Simulation summary

With r2SCAN, we obtain for a Rh1 Sc2 Zn1(110) slab [Fm-3m, No. 225] (4.6 Å film) a density of states N(E) averaged over approximately E_F ± 0.2 eV of 1.005 states/eV per atom.
Calculations on a Fe2 Pr1 Si2(101) slab [I4/mmm, No. 139] (7.3 Å film) with MS0 yield a density of states N(E) averaged over approximately E_F ± 0.2 eV of 0.752 states/eV per atom, a spin polarisation near the Fermi level of 65.68 % and a maximum spin magnetic moment on a single atom of 2.064 μB.
Calculations on a (100)-cut slab of Ge2 Mn1 Rh1 Sr1 (about 8 Å thick, with Fe for the outermost Mn) with HISS yield a density of states N(E) averaged over approximately E_F ± 0.2 eV of 0.289 states/eV per atom, a spin polarisation near the Fermi level of 18.24 % and a maximum spin magnetic moment on a single atom of 4.022 μB.
With HSEsol, we obtain for a Ca2 Ir1 La1(100) slab [Pnma, No. 62] (11.3 Å film) a density of states N(E) averaged over approximately E_F ± 0.2 eV of 0.802 states/eV per atom.
With MS-PBEl, we obtain for a two-dimensional structure of Te2 Zr1 [R-3m, No. 166] (4 layers) a density of states N(E) averaged over approximately E_F ± 0.2 eV of 0.259 states/eV per atom.
Calculations on a Pd5 Sc1 Zn4(110) slab [P4/mmm, No. 123] (9.0 Å film) with PBEsol yield a density of states N(E) averaged over approximately E_F ± 0.2 eV of 0.332 states/eV per atom.
Calculations on an Al2 Cu1 Ru3(11-20) slab [P-3m1, No. 164] (6.3 Å film) with WC yield a density of states N(E) averaged over approximately E_F ± 0.2 eV of 1.255 states/eV per atom.
With HSE06+D3(BJ), we obtain for a two-dimensional structure of Ir1 Ni1 Se4 [C2/m, No. 12] (3 layers) a density of states N(E) averaged over approximately E_F ± 0.2 eV of 0.391 states/eV per atom.
With r2SCAN+rVV10, we obtain for a Cd4 Fe1 O1 Se4(100) slab [I-4, No. 82] (9.1 Å film) a density of states N(E) averaged over approximately E_F ± 0.2 eV of 0.177 states/eV per atom, a spin polarisation near the Fermi level of -97.71 % and a maximum spin magnetic moment on a single atom of 3.395 μB.
With HSEsol, we obtain for Au3 Ba2 [R-3m, No. 166] a density of states N(E) averaged over approximately E_F ± 0.2 eV of 0.468 states/eV per atom.
With PBEsol, we obtain for L10 VIr [P4/mmm, No. 123] a density of states N(E) averaged over approximately E_F ± 0.2 eV of 1.072 states/eV per atom and an average Fermi velocity of 4.515 10⁵ m/s.
Calculations on a Bi1 La2 Rh2(100) slab [P4/mbm, No. 127] (3.8 Å film) with PBEsol (remark: doubtful) yield a density of states N(E) averaged over approximately E_F ± 0.2 eV of 0.543 states/eV per atom.
With HSEsol, we obtain for an In1 Zn5 Zr6(001) slab [Immm, No. 71] (19.6 Å film) a density of states N(E) averaged over approximately E_F ± 0.2 eV of 0.570 states/eV per atom.
Calculations on a Bi1 C1 Y3(10-10) slab [P6_3/mmc, No. 194] (17.5 Å film) with HSE06 yield a density of states N(E) averaged over approximately E_F ± 0.2 eV of 0.714 states/eV per atom.
Calculations on a Mg1 Rh2 Si1(110) slab [Fm-3m, No. 225] (10.5 Å film) with r2SCAN+D3(BJ) (remark: doubtful) yield a density of states N(E) averaged over approximately E_F ± 0.2 eV of 0.338 states/eV per atom.
Calculations on a S1 Si1 Y2(100) slab [I4_1/amd, No. 141] (11.2 Å film) with MS-PBEl yield a density of states N(E) averaged over approximately E_F ± 0.2 eV of 0.189 states/eV per atom.
Calculations on a C1 Hf2 N1(110) slab [P4/nmm, No. 129] (6.8 Å film) with PBEsol yield a density of states N(E) averaged over approximately E_F ± 0.2 eV of 0.218 states/eV per atom.
With r2SCAN, we obtain for a (110)-cut slab of Mo1 Pd1 V2 (about 11 Å thick) a density of states N(E) averaged over approximately E_F ± 0.2 eV of 1.022 states/eV per atom.
Calculations on a Mg1 Ni2 Ta1(110) slab [P4/mmm, No. 123] (8.7 Å film) with PBEsol yield a density of states N(E) averaged over approximately E_F ± 0.2 eV of 0.593 states/eV per atom.
Calculations on the (001) surface of Au3Ga2Al [Pmmn] (5.2 Å film) with HSE06 yield a density of states N(E) averaged over approximately E_F ± 0.2 eV of 0.267 states/eV per atom.
Calculations on a Cr1 Ir2 Rh1(100) slab [I-4m2, No. 119] (3.8 Å film) with r2SCAN+rVV10 (remark: doubtful) yield a density of states N(E) averaged over approximately E_F ± 0.2 eV of 1.236 states/eV per atom, a spin polarisation near the Fermi level of 37.65 % and a maximum spin magnetic moment on a single atom of 3.617 μB.
With r2SCAN, we obtain for a Ca2 P1 Sb2 Sc2(100) slab [I4/mmm, No. 139] (9.7 Å film) a density of states N(E) averaged over approximately E_F ± 0.2 eV of 0.638 states/eV per atom.
Calculations on an In1 Pt1 Zn1(110) slab [F-43m, No. 216] (10.9 Å film) with PBEsol (remark: doubtful: the k-mesh, or the interpolation on it, may be too coarse) yield a density of states N(E) averaged over approximately E_F ± 0.2 eV of 0.450 states/eV per atom.
With r2SCAN+D3(BJ), we obtain for a two-dimensional structure of Nb2 Se6 Ti1 [C2/m, No. 12] (2 layers) a density of states N(E) averaged over approximately E_F ± 0.2 eV of 0.564 states/eV per atom.
Calculations on a Co1 Ni2 Pd1(11-20) slab [P-6m2, No. 187] (7.7 Å film) with HSE06 (remark: doubtful: the run may have ended in a false, metastable or unconverged electronic or spin state) yield a density of states N(E) averaged over approximately E_F ± 0.2 eV of 0.233 states/eV per atom, a spin polarisation near the Fermi level of -4.28 % and a maximum spin magnetic moment on a single atom of 2.226 μB.
With r2SCAN+D3(BJ)-ATM, we obtain for SrZn [Pnma] a density of states N(E) averaged over approximately E_F ± 0.2 eV of 0.811 states/eV per atom.
Calculations on a Rh1 Ta1 Zr2(110) slab [P4/mmm, No. 123] (4.6 Å film) with vdW-DF3-opt2 yield a density of states N(E) averaged over approximately E_F ± 0.2 eV of 1.127 states/eV per atom.
Calculations on a Ca2 Ir2 Ni1(100) slab [Immm, No. 71] (6.5 Å film) with PBEsol (remark: doubtful) yield a density of states N(E) averaged over approximately E_F ± 0.2 eV of 1.039 states/eV per atom.
Calculations on a Mo1 Rh1 Ti3(001) slab [Cmcm, No. 63] (4.4 Å film) with vdW-DF-C09 yield a density of states N(E) averaged over approximately E_F ± 0.2 eV of 0.930 states/eV per atom.
With r2SCAN, we obtain for an Ag1 Fe2 Pd6(001) slab [C2/m, No. 12] (7.6 Å film) a density of states N(E) averaged over approximately E_F ± 0.2 eV of 0.575 states/eV per atom, a spin polarisation near the Fermi level of -56.51 % and a maximum spin magnetic moment on a single atom of 3.612 μB.
With LDA, we obtain for an In3 Sr4 Zn1(110) slab [P4/mmm, No. 123] (8.3 Å film) (remark: doubtful) a density of states N(E) averaged over approximately E_F ± 0.2 eV of 0.805 states/eV per atom.
With HSE06, we obtain for the (11-20) surface of Ti2Mo3 [R-3m] (13.2 Å film) a density of states N(E) averaged over approximately E_F ± 0.2 eV of 0.728 states/eV per atom.